Calculated properties

reaction Ru(cod)(CO)3(g) + 4 N2H4(g) → Ru(s) + 8 HCN(g) + 3 CO(g) + 10 H2(g), cod: 1,5-cyclooctadiene; rev-vdW-DF2 (remark: this method missed its lab check, putting depositions too far uphill); ZPE-uncorrected reaction energy (electronic energies only) 12.48 eV; Gibbs reaction energy at 200 °C, all gases at 1 bar each -1.34 eV; Gibbs reaction energy at 300 °C, all gases at 1 bar each -3.62 eV; Gibbs reaction energy at 400 °C, all gases at 1 bar each -5.91 eV